the gas-phase dissociation GeHMeCl2 → GeHCl2 + CH3 was studied in PBE0-D3(BJ)//ωB97X-D3(BJ) (remark: not checked against measurements), where its bond dissociation energy D_0 equals 3.28 eV.

A Ga atom (bonded to 4 O; 3.89 Å from the defect) at interstitial H (charge +1; as a hydroxyl; nearest metals Ga at 2.3 Å, Ga at 2.4 Å, Ga at 2.5 Å, Ga at 2.8 Å and Ga at 3.4 Å) in a-In-Ga-O (cation ratio In:Ga = 1:5) was studied in DFT (r2SCAN) (remark: such values missed their lab check; a learned potential made the glass; includes a lasting rearrangement of the glass), where its quadrupole interaction constant C_Q of the ⁷¹Ga nucleus equals 10.4 MHz and its electric field gradient asymmetry parameter equals 0.81.

Within ωB97M-V//r2SCAN+rVV10, the reaction Al* + 3 F* + NH3(g) → Al vacancy + AlF3(NH3)(g) at a top Al atom (originally bonded to 4 F and 2 O) on amorphous-phase AlOF (for a reconstructed variant of the surface, lateral cell area 1.39 nm²) (remark: not checked against measurements; one site of one small amorphous model) is found to have an energy of the overall reaction per atom removed of 3.60 eV.

Within PBE0-D3(BJ)//ωB97X-D3(BJ), the gas-phase ion-pair dissociation e⁻ + MoCl₂Br₃ → MoCl₂Br₂⁺ + Br⁻ + e⁻ (remark: not checked against measurements) is found to have a 0 K thermochemical limit for the reaction of 6.58 eV.

H2O adsorbed on a full inhibitor layer of benzotriazole (bound by benzotriazole → C6H4N3* + ½ H2; 4.7 per nm²) on bare Cu(111) (1.48 nm² cell) was studied in rev-vdW-DF2//r2SCAN+rVV10 (remark: r2SCAN+rVV10 missed its lab check on layers' densities and losses; includes a rearrangement of the surface), where its adsorption energy of the intact molecule, negative when bound equals -0.34 eV.

Within harmonic transition-state theory on RPBE//rev-vdW-DF2, CHCHNH₂* dissociation to CHCHNH* + H* on the NiAl(110) surface exposing both Al and Ni is found to have a 200 °C forward rate constant, log10(k/s⁻¹) of 9.2, a 300 °C forward rate constant, log10(k/s⁻¹) of 10.0, a 400 °C forward rate constant, log10(k/s⁻¹) of 10.5 and a log10 k_b (s⁻¹ per site, unit coverages) at 300 °C of 5.3.

Within rev-vdW-DF2, dissociation of adsorbed cyclo[C(CH₃)CH₂CH₂CH₂CH] into cyclo[C(CH₃)CH₂CH₂CHCH]* and H* on Ru(0001) is found to have a stretched C-H bond length in the TS geometry (bond breaking) of 1.49 angstrom, an absolute value of the transition-state imaginary frequency, frozen slab of 842 1/cm, a net Bader charge of the adsorbate at the transition state of -0.30 e and a ZPE correction to E_a,fwd of -0.13 eV.

Within DFT (r2SCAN), S at the Σ7 (321)[-111] symmetric tilt grain boundary in fcc Rh (one solute atom per 0.81 nm²) (remark: only its sign was checked against measurements; a lower, rearranged form isn't counted; the host has moments that may be an artifact) is found to have a Rice-Wang embrittlement energy per solute atom, signed negative for embrittlers and positive for cohesion enhancers, solute not redistributed after cleavage of -1.94 eV and a change in ideal work of separation per area, solute remaining where cleavage leaves it of -0.38 J m⁻².

the gas-phase reaction GaH3(NH2Me) → GaH3 + MeNH2 was studied in a collision-limit estimate on ωB97M-V//PBE0-D3(BJ) (remark: not checked against measurements), where its log10 of an upper bound on the high-pressure rate constant in s⁻¹ at 200 °C equals 6.6, its log10 of an upper bound on the high-pressure rate constant in s⁻¹ at 300 °C equals 8.4 and its log10 of an upper bound on the high-pressure rate constant in s⁻¹ at 400 °C equals 9.6.

An O atom (bonded to 3 In and 1 Zn; to 2 In and 2 Zn without the defect; 2.97 Å from the defect) at an O vacancy (charge 0; the missing O was bonded to 1 In, 1 Ga and 2 Zn; nearest metals Ga at 1.7 Å, Zn at 1.7 Å, In at 1.8 Å, Zn at 2.3 Å and In at 3.4 Å) in amorphous InGaZnO_x (In/Ga/Zn molar ratio 1/1/2) was studied in DFT (r2SCAN) (remark: such values missed their lab check; a learned potential made the glass), where its NQCC C_Q for ¹⁷O equals 2.45 MHz and its electric field gradient asymmetry parameter equals 0.89.

The reaction Al(HCOO)* + 2 F* → AlF2(HCOO)(g) at the added Al atom (originally bonded to 5 F) on AlF₃/α-AlF₃(011̄2) with one AlF₃ unit added (simulation cell with a 1.92 nm² cross-section parallel to the surface) was studied in rev-vdW-DF2//r2SCAN+rVV10 (remark: not checked against measurements; a state may be metastable), where its energy cost of releasing the etch product from the surface into the gas phase equals 2.79 eV.

an interstitial O2 molecule in amorphous In-Zn oxide (In:Zn = 2:1) (at a site beside a void where it rests at charge 0 as a triplet O2 molecule, with O bonded to no metal, and O bonded to no metal) was studied in HSE06 (relaxed in HSE06) (remark: a learned potential made the glass; not checked against measurements, and a related check on crystals missed; one site in one model), where its correlation energy U equals 0.59 eV.

The etch step Br2(g) → Br (on a further H) + Br (on a further Si), with the surface's Si-Si and Si-H parted, which frees HBr (the first reaction of Br2 near the Si-Si back bond of (*Si)2SiBr2; once the site has reacted with 1 HBr) on (111) surface of silicon with one H atop every top-layer Si atom (simulation cell with a 1.15 nm² cross-section parallel to the surface) was studied in transition-state theory on HSE06-D3(BJ)//r2SCAN+rVV10 (remark: r2SCAN+rVV10 missed its lab check on barriers; another bond may react more easily), where its log10(rate/s⁻¹) per free site, from the gas at 1 Torr and 25 °C equals -7.4, its log10(rate/s⁻¹) per free site, from the gas at 1 Torr and 250 °C equals -3.4, its log10(rate/s⁻¹) per free site, from the gas at 1 Torr and 600 °C equals -1.2, its base-10 logarithm of the forward rate constant in s⁻¹ at 25 °C, with the adsorbed state as the initial state equals -3.9, its base-10 logarithm of the forward rate constant in s⁻¹ at 250 °C, with the adsorbed state as the initial state equals 3.0 and its base-10 logarithm of the forward rate constant in s⁻¹ at 600 °C, with the adsorbed state as the initial state equals 6.6.

a free-standing (0001) film of 5 cation layers cut from layered hexagonal (P63/mmc) ZnO (3.4 x 3.4 x 4.4 Å reference cell for hkl, uncovered surfaces) was studied in r2SCAN+rVV10 (remark: the same calculation in HSE06 missed its lab check; the k-mesh can miss a band edge), where its ionisation energy I from bulk E_v (mean of top and bottom faces) equals 5.69 eV.

Within transition-state theory on rev-vdW-DF2//r2SCAN+rVV10 (no better than guessing on published processes), the initial uptake of (cyclopentadienyl)tris(dimethylamido)hafnium after the inhibitor acetylacetone (enol) (100 Pa; a full layer wherever it stays) on bare copper(111) versus amorphous HfO₂, OH coverage 6.7 nm⁻² (10 Pa precursor partial pressure) (remark: this method missed its lab check on sticking probabilities; first steps on ideal surfaces, not a film's selectivity; one patch of a glass that a learned potential made; this approach missed its lab check on selectivity; uptake on Cu(111) is rough; uptake on HfO2 is rough) is found to have a log10 of the Cu(111)/HfO₂ uptake rate ratio at 150 °C of 29.0 and a log10 of the Cu(111)/HfO₂ uptake rate ratio at 250 °C of 24.4.

O incorporated interstitially at the interface of a commensurate heterostructure of tetragonal MoSi₂(110) and N-terminated WC-type TaN(0001) (areal solute density 1/0.71 nm⁻², commensurate 4:9 surface cells, θ = 0.1°, ε(TaN) = 2.8%, 2.5%) was studied in RPBE (remark: not checked against measurements; an idealized interface, with no sites tried inside the TaN), where its ground-state-site segregation energy from an interstitial site in bulk MoSi₂ (negative if energetically favourable) equals -4.00 eV.

SiH₂Cl adsorbed on a silicon-terminated NbSi₂(101̄2) slab precovered with 5.2 iodine atoms per nm² (1.53 nm² of surface per periodic cell) was studied in rev-vdW-DF2, where its q_ads (Bader) equals -0.08 e, its ΔWF on adsorption equals 0.17 eV and its ω_max of the adsorbate (harmonic) equals 2151 1/cm.

Within LAK on r2SCAN geometries, an O atom (bonded to 2 In and 2 Zn at 1.90 to 2.28 Å) (the lower in coupling of 2 such) in amorphous InGaZnO4 (cooled at 270 K/ps) (defect-free, quenched sample 6) (remark: such values missed their lab check; a learned potential made the glass) is found to have a NQCC C_Q for ¹⁷O of -3.66 MHz.

Within scalar-relativistic LDA, the rubidium–ruthenium neutral-atom pair in isolation (lowest-energy electronic solution found, vs. two non-interacting atoms) (remark: not checked against measurements) is found to have an interatomic potential at 0.7 Å of 789.1 eV, an interatomic potential at 0.8 Å of 488.1 eV, an interatomic potential at 0.9 Å of 302.0 eV, an interatomic potential at 1 Å of 186.5 eV, an interatomic potential at 1.1 Å of 116.2 eV and an interatomic potential at 1.2 Å of 72.76 eV.

Within DFT (PBEsol), the band of the rock of NH2 bonded to Si (2 modes per cell) at the reacting site before the step N-H* + Si(nPr)Cl3 → N-Si(nPr)Cl2* + HCl on (0001)-oriented β-Si₃N₄ with 6.0 NH₂ and 6.0 NH surface species per nm² (cell covering 1.5 square nanometres) (remark: not checked against measurements; less sure, as it couples to atoms that were held; rough, from few k-points) is found to have a sum of the two in-plane components of the infrared intensity per cell of 140 km/mol.

Zn migration by the interstitial mechanism in 3C-SiC [F-43m] (path: the lowest for long-range travel, charge +2) was studied in DFT (r2SCAN) (remark: not checked against measurements), where its ΔP_min, lowest principal value of the transition-state elastic dipole tensor less the orientational average of the ground-state one (P > 0 for expansion) equals -7.0 eV, its middle eigenvalue of ΔP = P_saddle − ⟨P_ground state⟩, with ⟨ ⟩ the average over orientations (positive for lattice expansion) equals 6.2 eV and its largest eigenvalue of ΔP_ij = P_ij(saddle) − ⟨P_ij(ground state)⟩ averaged over orientations (positive for lattice expansion) equals 6.2 eV.

the gas-phase reaction SiCl(CH3)3 + cyclo[NHSiH2NHSiH2] → Si(CH3)3(cyclo[NSiH2NHSiH2]) + HCl (second reactant: a molecular model of a silazane ring of two Si; surface modeled: silicon nitride) was studied in transition-state theory with Eckart tunneling on ωB97M-V//ωB97X-D3(BJ) (remark: not checked against measurements; a structure keeps a stray imaginary mode), where its log10 P_rxn (per collision, T = 100 °C, high-pressure limit) equals -21.2, its log10 P_rxn (per collision, T = 200 °C, high-pressure limit) equals -18.1, its log10 P_rxn (per collision, T = 300 °C, high-pressure limit) equals -16.0 and its log10 P_rxn (per collision, T = 400 °C, high-pressure limit) equals -14.5.

Within optB88-vdW//rev-vdW-DF2, Al(iPr-amd)I2 adsorbed on Al-terminated θ-CuAl2(001) (iPr-amd: N,N'-diisopropylacetamidinate) (remark: the same calculation in rev-vdW-DF2 missed its lab check; some starts fell apart, so it may be short-lived) is found to have an adsorption energy ΔE_ads (exothermic negative) of -1.47 eV and a formation energy with Al(s), CH₄(g), NH₃(g), HI(g) and H₂(g) as reference species of 1.43 eV.

Within scalar-relativistic MP2, an isolated pair of neutral Ir atoms (lowest electronic state found, relative to the separate atoms) (remark: not checked against measurements; lacks spin-orbit coupling, which matters here; less sure, as one determinant describes the pair poorly; far from CCSD(T), as second order isn't enough) is found to have an interatomic potential at 2 Å of -4.605 eV and an interatomic potential at 2.2 Å of -5.663 eV.